HSE06 predicts that NaScO<sub>2</sub> (space group I4<sub>1</sub>/amd) (at p = 4.5 GPa) has a calculated band gap of 5.33 eV.
PBE gives a freestanding sheet of ZrSnS<sub>4</sub> (strained +1% along both in-plane axes) an ionization potential of 6.66 eV.